Computed values

Mg4NiRh3 [R-3m]
functional: r2SCAN
volume: 14.5 Å³ per atom

MgAl2SiN4 [Pmn2_1, orthorhombic]
functional: HSE06
volume: 10.5 Å³ per atom

LaYSe3 [Pnma, orthorhombic]
functional: r2SCAN
volume: 26.6 Å³ per atom

Mg2Co5B4 [Fmmm, orthorhombic]
functional: r2SCAN
volume: 10.2 Å³ per atom